Computed values

PET-OMAD-S (machine-learned potential) run on ordered GeSb2Se1.5Te2.5 (Cm), point defect I_Se (next to 3 Sb), site fraction 1/9 (remark: doubtful: it includes the strain energy of another functional's geometry) finished: ΔE_sub = 0.15 eV
LDA run on Ti4GaGeN2 (P-6m2), point defect Zn_Ga, site fraction 1/4 (remark: doubtful: it includes the strain energy of another functional's geometry) finished: ΔE_sub = 0.71 eV
SevenNet-l3i5 (machine-learned potential) run on Hg2Zn4SeTe5 (P3m1), point defect Au_Zn (site 1 of 4), site fraction 1/12 finished: ΔE_sub = 0.98 eV
LDA run on Zr3Ti2S10 (P-1), N substituting for S (site 3 of 5), 1 in 20 (remark: doubtful: it includes the strain energy of another functional's geometry) finished: ΔE_sub = 0.72 eV
optB88-vdW run on LiCdBO3 (P-6), point defect Sb_Cd, site fraction 1/6 (remark: doubtful: it includes the strain energy of another functional's geometry) finished: ΔE_sub = 2.63 eV
r²SCAN run on Ag4Al3 (I4mm), Sn substituting for Al (site 3 of 3), 1 in 15 finished: ΔE_sub = 0.77 eV
revTPSS run on AgAlO2 (Pna2_1), point defect B_Al, site fraction 1/8 (remark: doubtful: it includes the strain energy of another functional's geometry) finished: ΔE_sub = 1.84 eV
GGA-PBEsol run on KAgSe (P4/nmm), Pb substituting for Ag, 1 in 8 finished: ΔE_sub = 1.09 eV
PET-OMat-S (machine-learned potential) run on Ba2AgZn4Al3 (P-4m2), point defect Li_Ag, site fraction 1/4 finished: ΔE_sub = 0.03 eV
HSE run on YPdGa2 (Cmcm), point defect Ge_Ga, site fraction 1/16 finished: ΔE_sub = -0.05 eV
r²SCAN+D3(BJ)-ATM run on GeSi11C2 (R3m), P substituting for C (site 1 of 2), 1 in 6 finished: ΔE_sub = -2.00 eV
HSE run on GaAl2P2Sb (I-4m2), point defect Hg_Ga, site fraction 1/5 (remark: doubtful: it includes the strain energy of another functional's geometry) finished: ΔE_sub = 1.73 eV
PET-OMat-S (machine-learned potential) run on TiNbWAl5 (P4/mmm), point defect Ga_Al (next to 6 Al, 2 Nb, 2 Ti and 2 W), site fraction 1/20 finished: ΔE_sub = 0.11 eV
vdW-DF-cx run on BiO2 (Pnna), point defect Ge_Bi (site 1 of 2), site fraction 1/16 (remark: doubtful: it includes the strain energy of another functional's geometry) finished: ΔE_sub = 0.87 eV
HSE run on CuNO3 (R-3c), point defect Ag_Cu, site fraction 1/8 (remark: doubtful: it includes the strain energy of another functional's geometry) finished: ΔE_sub = -0.08 eV
TM run on GaBNP (Pmc2_1), point defect Al_B, site fraction 1/8 (remark: doubtful: the cell isn't fully relaxed) finished: ΔE_sub = -0.79 eV
PET-OMat-S (machine-learned potential) run on KCuS (P63/mmc), Ba substituting for K, 1 in 8 finished: ΔE_sub = -0.22 eV
vdW-DF2 run on γ′-TaCo3, point defect Sb_Co, site fraction 1/24 (remark: doubtful) finished: ΔE_sub = 1.72 eV
GGA-PBEsol run on VMo3Ge5Si3 (Pm), Al substituting for Ge (site 1 of 5), 1 in 10 finished: ΔE_sub = 0.27 eV
SevenNet-0 (machine-learned potential) run on ordered InP0.375As0.625 (Cm), point defect Pb_In (site 6 of 6), site fraction 1/16 finished: ΔE_sub = 0.75 eV
PET-OMat-S (machine-learned potential) run on Fe7Pt3Ni2 (P2/m), point defect Mo_Fe (site 4 of 5), site fraction 1/14 finished: ΔE_sub = 0.21 eV
BEEF-vdW run on ordered SrAg2Sb0.5As1.5 (C222), point defect Ge_As (8-fold site), site fraction 1/9 (remark: doubtful: it includes the strain energy of another functional's geometry) finished: ΔE_sub = 0.24 eV
MACE-MPA-0 (machine-learned potential) run on Nb2AuC (R-3m), point defect Cu_Au, site fraction 1/7 finished: ΔE_sub = 0.73 eV
optB88-vdW run on Y4Bi3 (I-43d), Cd substituting for Bi, 1 in 12 (remark: doubtful: it includes the strain energy of another functional's geometry) finished: ΔE_sub = 1.33 eV
HSE run on BaSb (P-62m), La substituting for Ba (site 2 of 2), 1 in 18 (remark: doubtful: it includes the strain energy of another functional's geometry) finished: ΔE_sub = 0.11 eV
BEEF-vdW run on La3Ru2Zn9 (C2/m), point defect Y_La (17-fold site), site fraction 1/6 (remark: doubtful: it includes the strain energy of another functional's geometry) finished: ΔE_sub = 0.05 eV
r²SCAN+rVV10 run on L12 NbRu3, point defect Sc_Nb, site fraction 1/8 (remark: doubtful) finished: ΔE_sub = 0.46 eV
HSE run on Ta2Ti3C5 (R-3m), point defect N_C (next to 6 Ti), site fraction 1/20 finished: ΔE_sub = -1.80 eV
PET-OMat-S (machine-learned potential) run on η-Nb3Cr3C, point defect Hf_Nb, site fraction 1/12 finished: ΔE_sub = -0.24 eV
PET-OMat-S (machine-learned potential) run on ordered Sr0.5Ca0.5I2 (P2/m), point defect Br_I (next to 1 Ca and 2 Sr), site fraction 1/16 (remark: doubtful: it includes the strain energy of another functional's geometry) finished: ΔE_sub = -0.64 eV
HSE run on Ba2YPd3Sb4 (C222), point defect Ag_Pd (4-fold site), site fraction 1/9 (remark: doubtful: it includes the strain energy of another functional's geometry) finished: ΔE_sub = 0.42 eV
r²SCAN+D3(BJ) run on Mg2SiO4 (Cmc2_1), point defect Se_Mg (6-fold site), site fraction 1/20 finished: ΔE_sub = 8.84 eV